DFT results

Q: What does r2SCAN ΔSCF give for a Ga atom (with a share of the trapped electrons; neighbours O at 1.90, 1.90 and 1.92 Å; nearest metal Ga at 2.56 Å; 1.35 Å from the defect) at an O vacancy (charge 0; the missing O was bonded to 4 Ga; nearest metals Ga at 1.3 Å, Ga at 1.6 Å, Ga at 2.3 Å, Ga at 2.3 Å and Ga at 3.4 Å) in amorphous In-Ga oxide (In:Ga = 1:5) (remark: not checked against measurements; a learned potential made the glass)?
A: The Ga 2p chemical shift in binding energy, referenced to the average of all Ga sites in the defect-free film is -0.47 eV.